According to PBEsol ΔSCF on r2SCAN+rVV10 geometries, a C atom (bonded to 3 H and Si; C-Si 1.85 Å) of intact adsorbed SiMe3(NHSiMe3) on amorphous SiO2 after drying, with 1.4 free OH/nm² and exposed, strained Si centers (θ = 0.69 nm⁻²) (remark: not checked against measurements; one small patch, and a learned potential made the glass; the surface is metastable, as it has a lower form) has a core-level C 1s binding-energy shift (relative to C bonded to 3 H and Si in gaseous SiMe3(NHSiMe3)) of 0.18 eV. According to r2SCAN ΔSCF on r2SCAN+rVV10 geometries, a C atom (in CH3; bonded to 3 H, and to 3 Mo of the surface) of reacted AlMe3 (split into C2H6Al (on O) and CH3 (on Mo)) on half-monolayer (2×1) phase of O in triply coordinated sites on Mo(110) (θ = 0.89 nm⁻²) (remark: not checked against measurements; other products may be lower) has a vacuum-referenced C 1s BE shift (adsorbate-free substrate's work function added) from the vapor-phase AlMe3 value for C with bonds to 3 H and Al of -0.65 eV, an initial-state part of the C 1s shift (relative to C bonded to 3 H and Al in gaseous AlMe3, after adding the adsorbate-free surface's work function) of 2.39 eV and a final-state (screening) part of the C 1s shift (relative to C bonded to 3 H and Al in gaseous AlMe3, after adding the adsorbate-free surface's work function) of -3.04 eV. At the PBEsol ΔSCF on r2SCAN+rVV10 geometries level, a C atom (in C3H8HfN; bonded to 2 H, N and C) of the adsorbed product of the step O-H* + (O)2Hf(NEtMe)2* → (O)3Hf(NEtMe)* + HNEtMe (earlier: Hf(NEtMe)4 binds at O-H and loses NEtMe as HNEtMe, then the grafted group loses NEtMe as HNEtMe to another O-H) on hydroxylated (-111) surface of monoclinic HfO2 with 2.3 terminal and 2.3 bridging OH groups per nm² (θ = 0.76 nm⁻²) (remark: not checked against measurements; the product may have lower forms) shows an E_B(C 1s) − E_B(C 1s of C bonded to 2 H, N and C in gas-phase Hf(NEtMe)4) of -0.04 eV. At the r2SCAN ΔSCF on r2SCAN+rVV10 geometries level, a C atom (in a molecule with no bond to the surface; bonded to 2 O and C) of intact adsorbed acetic acid on (0001)-oriented α-Al2O3 with its surface hydroxylated to 15.3 bridging OH per nm² (θ = 0.73 nm⁻²) (remark: not checked against measurements; less sure, as electrons probably drifted into a level that the hole pulls down) shows a chemical shift ΔE_b of the carbon 1s binding energy relative to carbon bonded to 2 oxygen atoms and to carbon in AcOH vapour of -1.61 eV and a C 1s BE shift due to final-state effects (ref. C bound to 2 O and C in AcOH vapour) of -1.24 eV.